First-principles data

When Li(NH₃)₂Cl (C2/c) is calculated with r²SCAN+rVV10, the ΔE_hull is 21 meV per atom, the E_coh is 3.36 eV atom⁻¹ and the crystal density is 1.23 g/cm^3.

We ran r²SCAN shifted to the HSE06 gap with spin–orbit coupling on LiLaPaN₃ (Cmcm) and found that its long-wavelength refractive index is 2.69, its optical permittivity ε_opt is 7.22, its refractive index n (λ = 589 nm) is 2.89, its Δn (long-wavelength limit) is 0.263, its refractive-index anisotropy at 589 nm is 0.358 and its E_onset (direct absorption, α = 1/μm) is 2.49 eV.

We ran r²SCAN+rVV10 on cubic K2SnCl6 (Fm-3m) and found that its nearest-neighbour Sn–Cl distance is 2.44 Å and its nearest-neighbour K–Cl distance is 3.49 Å.

When SrHgGeSe₄ (Ama2) is calculated with r²SCAN+rVV10, the 5d orbital population per Hg atom (occupied states) is 10, the occupied Hg 5d band centre relative to the VBM is -6.44 eV, the 4s orbital population per Ge atom (occupied states) is 1.3, the occupied Ge 4s band centre relative to the VBM is -9.65 eV, the 4p orbital population per Ge atom (occupied states) is 2.3 and the 4p orbital population per Se atom (occupied states) is 4.8.